{"compound": "In5P4Sb", "space_group": "R3m, No. 160", "system": "(11-20) slab, 8.5 Å thick film", "method": "DFT (PBEsol)", "surface energy per unit area [J m⁻²]": 0.5}
{"compound": "CdSnO3", "space_group": "R32", "system": "neutral O vacancy (4-fold site), 30-atom cell", "method": "PBE0", "calculated largest gap near E_F [eV]": 1.211, "calculated occupied-unoccupied gap [eV]": 1.211, "experiment": "undoped CdSnO3 (perovskite): band gap = 3.0 eV"}
{"compound": "As2SSeCl2", "space_group": "P21/m, No. 11", "method": "DFT-LDA", "remark": "doubtful: it includes the strain energy of another functional's geometry", "formation enthalpy [eV atom⁻¹]": -0.5}
{"compound": "FeMnIn2O6", "space_group": "P-6m2, No. 187", "system": "neutral O_i center, calculated in a cell of 30 atoms", "method": "r2SCAN meta-GGA", "remark": "not the ground state", "net spin magnetisation per cell [μB]": 24.99, "maximum spin magnetic moment on a single atom [μB]": 3.440}
{"compound": "AlGaInAs3", "space_group": "P3m1, No. 156", "method": "DFT (PBEsol)", "formation enthalpy [eV atom⁻¹]": -0.3}
{"compound": "In2AsSb", "space_group": "P3m1, No. 156", "system": "(11-20) slab, 8.9 Å thick film", "method": "DFT-LDA", "E_vac − E_VBM [eV]": 5.0}
{"compound": "Co2VZrSi2", "space_group": "Pmn21, No. 31", "method": "DFT (PBEsol)", "remark": "doubtful: it includes the strain energy of another functional's geometry", "formation enthalpy [eV atom⁻¹]": -0.7}
{"compound": "CoNi2Si6", "space_group": "Immm", "system": "(100) surface, 5.6 Å film", "method": "DFT-LDA", "surface energy per unit area [J m⁻²]": 1.8}
{"compound": "NbW3S4Se4", "space_group": "P3m1", "system": "neutral W vacancy (site 2 of 3), 36-atom cell", "method": "PBE+D3(BJ)", "electronic density of states near the Fermi level (within about 0.4 eV) [states/eV per atom]": 0.376}
{"compound": "Ta2CN", "space_group": "P3m1, No. 156", "system": "neutral Vac_N center, 36-atom simulation cell, with respect to the elemental phases", "method": "r²SCAN+D3(BJ)", "ΔE_f [eV]": 2.0}
{"compound": "CdHgSSe", "space_group": "P3m1", "system": "As substituting for Se, 1 in 9", "method": "DFT (PBEsol)", "lattice parameter a [Å]": 4.215, "c [Å]": 6.964, "average bond length at the dopant site (4 nearest neighbors) [Å]": 2.563, "relative change in volume per atom [%]": -0.232}
{"compound": "Al3GaN3P", "space_group": "P3m1, No. 156", "system": "(11-20) slab, 8.2 Å thick film", "method": "DFT (PBEsol)", "EA [eV]": 3.6}